{"compound": "IrPrPt", "space_group": "Imma", "method": "PBEsol", "density of states N(E) averaged over approximately EF ± 0.2 eV [states/eV per atom]": 2.540, "degree of spin polarisation around EF [%]": 72.34, "highest spin moment of any atom [μ_B]": 2.002}
{"compound": "AuRhSn₂", "space_group": "P-3m1", "method": "PBEsol", "density of states N(E) averaged over approximately EF ± 0.2 eV [states/eV per atom]": 0.433, "G_VRH [GPa]": 38.37, "VRH Young's modulus [GPa]": 104.3, "elastic tensor component C11 [GPa]": 155.3, "elastic tensor component C12 [GPa]": 113.1, "elastic tensor component C13 [GPa]": 83.69}